DFT results

When an O vacancy near the interface of SiO2 on Si3N4 (1.4 Å into the amorphous SiO2 from interface 2, at a site bonded to 2 Si) is calculated with HISS (remark: one site in one model; shallow levels aren't counted; the defect moves or rebonds away from this site), the stable charge state at the a-Si$_3$N$_4$ VBM is 2 e and the most stable charge state when E$_F$ lies at the CBM of a-Si$_3$N$_4$ is 0.00 e.